According to DFT (LDA), PtSnSe₃ [C2/m, monoclinic] has a computed electronic band gap of 0.60 eV. At the GW (G₀W₀@r2SCAN) level, ZnGeO₃ ilmenite shows a computed electronic band gap of 4.71 eV.